crystal	symmetry	system	method	remark	result
AlMe2(OiPr) adsorbed on bare Si0.5Ge0.5(100), with buckled dimers (p(2×2))	-	coverage 0.82 per nm², intact	ωB97M-V//r²SCAN+rVV10	the same calculation in r2SCAN+rVV10 missed its lab check; one random arrangement of the alloy; counts from the monomer, though the vapour can be largely dimers; at best metastable, as a reacted form is lower in r2SCAN+rVV10	binding energy to the surface (negative if bound) -2.81 eV
SiO<sub>2</sub>/Si(110) interface	-	Si dangling bond (backed by three Si, a centre of the Pb family) near the interface, 1.0 Å into the Si from interface 1, Fermi level at the VBM of Si, against H2 molecules	r2SCAN	one site in one model; not checked against measurements	formation energy starting from the H-saturated site, charge state q = +1 1.24 eV; formation energy starting from the H-saturated site, charge state q = 0 1.12 eV; formation energy starting from the H-saturated site, charge state q = -1 1.78 eV
wurtzite ZnO with Be on 16.7% of the cation sites	-	stress-free, one quasi-random Zn40Be8O48 cell, lowest unconstrained path found for polarization reversal in 48 formula units	r²SCAN+rVV10	-	volume per cation site (TS) 21.90 Å3; c/a ratio in the transition-state geometry 1.624; calculated VBM–CBM gap (at the transition state) 1.75 eV
Au	Fm-3m	Re on Au's site	r2SCAN	the same calculation in PBEsol missed its lab check	elastic dipole P, with P<sub>ij</sub> = P δ<sub>ij</sub> (positive for expansion of the host) -1.5 eV
formation of the SiH<sub>2</sub>F⁺/Br⁻ ion pair in electron collisions with free SiH<sub>2</sub>FBr molecules	-	-	B2GP-PLYP-D3(BJ)//ωB97X-D3(BJ)	not checked against measurements	thermochemical threshold at 0 K 8.87 eV
TiO<sub>2</sub> in the anatase structure	-	(001) film at +0.5% biaxial strain, space group I41/amd	r²SCAN+rVV10	not checked against measurements	O character of the VBM 0.97; Ti contribution to the conduction band minimum 0.98
C49-Si<sub>2</sub>Ti	-	r2SCAN structure, axes a < c < b	r²SCAN + Boltzmann transport with a constant mean free path	this method missed its lab check; the bands' parts of the mean Hall coefficient nearly cancel, so unequal scattering could change even its sign; so anisotropic that a polycrystal's value can lie far from the mean	apparent charge-carrier density from the modulus of the mean Hall constant at 295 K 1.90 ×10²² cm⁻³; μ<sub>H</sub>/λ at 295 K (mean free path λ in nm) 1.44 cm2/V·s
monoclinic HfO<sub>2</sub>	P2<sub>1</sub>/c	H–C defect pair (H<sub>i</sub>–C<sub>O</sub>), on the O site with 3 Hf neighbours at a mean 2.08 Å, net spin 0 μB at charge +3 and 1 μB at charge +2, in a metastable form at charge +3	r2SCAN	it has rearranged away from the named sites; one charge is never the lowest (negative U); such values missed their lab check	relaxation energy in charge state +3, from the equilibrium geometry of charge state +2 1.75 eV
vacuum-separated Hf<sub>0.5</sub>Zr<sub>0.5</sub>O<sub>2</sub> (010) slab containing 6 cation planes and constructed from the antipolar orthorhombic structure (space group Pbca)	-	indexed on a 10.0 × 5.2 × 5.1 Å cell, Hf and Zr in alternate planes, with 2 H2O taken up on each face per 51 Å² cell	LDA on r²SCAN+rVV10 geometries	the same calculation in r2SCAN+rVV10 missed its lab check	surface formation energy (mean of both faces, relative to the crystal and free H2O at 0 K) 0.33 J m⁻²; ΔE<sub>ads</sub> per H<sub>2</sub>O vs. the bare slab (exothermic if negative) -2.535 eV
a Ga dangling bond (backed by three As) near the interface of HfO2 on GaAs(110)	-	1.0 Å into the GaAs from interface 1, the upper (110) face of GaAs against HfO2, total charge 0, reaction: Ga• + H2 → Ga-H + H	r2SCAN	one path at one site in one model; the H2 is bound to the site; the released atom ends up bonded, not free; the products have a lower arrangement; only H's modes are counted; not checked against measurements	zero-point vibrational energy (ZPVE) correction to the forward barrier height, with H -0.101 eV; ZPE correction to E<sub>a</sub>,fwd with D in place of H -0.072 eV; ΔZPE of the reverse barrier with hydrogen -0.077 eV; zero-point energy correction to the reverse barrier for deuterium -0.054 eV; ΔZPE of reaction for H -0.025 eV; difference in zero-point energy between products and reactants, with deuterium -0.017 eV
amorphous In-Ga-Zn-O (In:Ga:Zn = 2:1:3)	-	In atom (neighbours O at 2.11, 2.13, 2.18, 2.22, 2.27 and 2.36 Å; nearest metal In at 3.07 Å; 4.39 Å from the defect) at an O vacancy holding one H (charge 0; as H on metal; the missing O was bonded to 2 In, 1 Ga and 1 Zn; nearest metals In at 1.7 Å, In at 1.8 Å, Ga at 2.5 Å, Zn at 2.6 Å and Zn at 3.2 Å)	r2SCAN	not checked against measurements; a learned potential made the glass; this method's Ga and In couplings were 30 to 70% too small in two measured radicals; the isotropic part lacks core polarization; this form is never the stable one in HSE06	¹¹⁵In isotropic hyperfine coupling constant -25.7 MHz; ¹¹⁵In HFCC (smallest-magnitude principal component) -25.1 MHz; A<sub>mid</sub>(¹¹⁵In) (hyperfine principal value of intermediate magnitude) -25.8 MHz; ¹¹⁵In HFCC (largest-magnitude principal component) -26.3 MHz
cubic SeZn	-	As interstitial (As<sub>i</sub>)	r²SCAN with HSE06 band edges	a lower state may be missing; the guest may have taken a host atom's site; a charge may not be stable; a further charge may be stable	maximum stable charge state 3 e
amorphous In-Ga-Zn oxide (In:Ga:Zn = 1:2:1)	-	O atom (neighbours Ga at 1.85 Å (which has 3 O), In at 2.16 Å (4 O), In at 2.22 Å (5 O); 3.43 Å from the defect) at an O vacancy (charge +1; the missing O was bonded to 2 Ga and 1 Zn; nearest metals Zn at 1.8 Å, Ga at 1.8 Å, Ga at 2.9 Å, Ga at 3.2 Å and Ga at 3.2 Å)	HSE06 on r²SCAN geometries	a learned potential made the glass; this form is never the stable one in HSE06	s-like net spin within the atom's PAW radius 0.004 electrons; p spin population ρ<sub>p</sub> inside the atom's PAW sphere 0.054 electrons
cubic InP	F-43m	As incorporated on the P sublattice (As<sub>P</sub>), neutral, 1e20 defects/cm³	PBEsol (partly with r²SCAN force constants) + T-matrix and Boltzmann transport	the same calculation in r2SCAN missed its lab check	avg. phonon-defect relaxation rate 1/τ<sub>def</sub> (f = 0.5 THz) 0.010 ns⁻¹; avg. phonon-defect relaxation rate 1/τ<sub>def</sub> (f = 1 THz) 0.33 ns⁻¹; avg. phonon-defect relaxation rate 1/τ<sub>def</sub> (f = 1.5 THz) 12 ns⁻¹; avg. phonon-defect relaxation rate 1/τ<sub>def</sub> (f = 2 THz) 14 ns⁻¹; avg. phonon-defect relaxation rate 1/τ<sub>def</sub> (f = 3 THz) 0.84 ns⁻¹
Si(001)-2x1:H containing one surface P atom, placed at the closest like site that is not a bonded neighbour of the reaction site	-	reaction H* + H* → H2(g) (recombinative desorption) at the two atoms of one dimer (Si-H and Si-H), no H on P, 2.36 nm² cell	transition-state theory on HSE06-D3(BJ)//r²SCAN+rVV10	r2SCAN+rVV10 missed its lab check on barriers	log10 of the rate constant in s⁻¹ at 400 °C -5.9; log10 of the rate constant in s⁻¹ at 600 °C -1.4; log10 of the rate constant in s⁻¹ at 800 °C 1.4; log10 of the rate constant in s⁻¹ at 1000 °C 3.3
amorphous WO3 with 4.1 OH per nm² (a model of tungsten's native oxide)	-	reaction [C5H13O2Si]* + Ru(tmm)(CO)3 → [C5H13O2Si]Ru(tmm)(CO)2* + CO (Ru(tmm)(CO)3 = tricarbonyl(trimethylenemethane)ruthenium) at a full inhibitor layer of trimethoxy(propyl)silane (bound by Si(nPr)(OMe)3 + H* → SiC5H13O2* + CH4O; 2.0 per nm²), 1.46 nm² cell	HSE06-D3(BJ)//r²SCAN+rVV10	not checked against measurements; an unconfirmed saddle; one patch of a glass that a learned potential made	transition-state energy relative to the separated reactants 1.49 eV; E<sub>TS</sub> − E<sub>IS</sub>, with the adsorbed state as initial state (IS) 2.07 eV
formation of the WI<sub>2</sub>⁺/I⁻ ion pair in electron collisions with free WI<sub>3</sub> molecules	-	-	PBE0-D3(BJ)//ωB97X-D3(BJ)	not checked against measurements	thermochemical threshold at 0 K 7.82 eV
monoclinic β polymorph of Ga<sub>2</sub>O<sub>3</sub> (C2/m) with Ga-site Sn doping (site fraction 8.33%, dopant density 3.2×10²¹/cm³)	-	periodic array of neutral dopants, site beside 6 O, at the undoped r2SCAN lattice, site symmetry m, no spin-orbit coupling	TASK on r²SCAN geometries	the same calculation in HSE06 missed its lab check	optical effective mass along a of the undoped host in the rigid-band approximation at the same electron concentration 0.648 m0; optical effective mass along b of the undoped host in the rigid-band approximation at the same electron concentration 0.576 m0; optical effective mass perpendicular to the ab plane of the undoped host in the rigid-band approximation at the same electron concentration 0.571 m0
gas-phase electron-impact dissociative ionization SiH<sub>2</sub>FI + e⁻ → I⁺ + SiH<sub>2</sub>F + 2e⁻	-	-	ωB97M-V//ωB97X-D3(BJ)	not checked against measurements	thermochemical threshold at 0 K 13.59 eV
HCl on the mixed aluminum/iridium-terminated IrAl (110) surface	-	-	detailed balance with unit sticking on rev-vdW-DF2	this method missed its lab check on binding energies	log10 k<sub>des</sub>(200 °C) in s⁻¹ 11.4; log10 k<sub>des</sub>(300 °C) in s⁻¹ 11.8; log10 k<sub>des</sub>(400 °C) in s⁻¹ 12.1
amorphous SiO<sub>2</sub> with 4.1 OH/nm²	-	reaction [C4H10O2Si]H* + HfCl4 → [C4H10O2Si]HfCl3* + HCl at a full inhibitor layer of butyltrihydroxysilane (bound by Si(nBu)(OH)3 + H* → SiC4H11O2* + H2O; 2.8 per nm²), less one molecule per cell,, 1.45 nm² cell, gas at 10 Pa	transition-state theory on ωB97M-V//r²SCAN+rVV10	not checked against measurements; one patch of a glass that a learned potential made; the slab has a lower form; with estimated vibrations	lg(k/s⁻¹) for the reaction starting from the adsorbed state, 250 °C 5.7
gas-phase reaction GaH3(CO) → GaH3 + CO	-	-	a collision-limit estimate on CCSD(T)//PBE0-D3(BJ)	not checked against measurements; at the collision or kT/h limit	log₁₀ of the upper-bound high-pressure-limit rate coefficient in s⁻¹ at 300 °C 13.1; log₁₀ of the upper-bound high-pressure-limit rate coefficient in s⁻¹ at 400 °C 13.1
deposition of solid Mo from gaseous Mo(CH<sub>2</sub>CHCHCH<sub>2</sub>)<sub>3</sub> and HCHO by Mo(CH<sub>2</sub>CHCHCH<sub>2</sub>)<sub>3</sub> + 6 HCHO → Mo + 6 C<sub>2</sub>H<sub>2</sub> + 6 CO + 9 H<sub>2</sub>, with all other species gaseous	-	-	rev-vdW-DF2	this method missed its lab check, putting depositions too far uphill	electronic reaction energy ΔE<sub>r</sub> 15.59 eV; Gibbs free energy of reaction at 200 °C and 1 bar partial pressure of each gas 3.90 eV; Gibbs free energy of reaction at 300 °C and 1 bar partial pressure of each gas 1.90 eV; Gibbs free energy of reaction at 400 °C and 1 bar partial pressure of each gas -0.12 eV
tetragonal (P42/nmc) Hf0.5Zr0.5O2 with La on 6.25% of the cation sites, Si on 3.12% of the cation sites and compensating vacancies on 1.56% of the O sites	-	stress-free, one quasi-random Zr15Hf14La2SiO63 cell	LDA	the same calculation in r2SCAN+rVV10 missed its lab check	total energy relative to the ferroelectric orthorhombic phase (Pca21) -37.6 meV per formula unit